We ran r²SCAN on HfZrTiNi4AsP3 in Pm and found that its ΔHf is -1.0 eV per atom. When BaHBr2 in Pm is calculated with RPA@r2SCAN, the ΔHf is -2.0 eV per atom.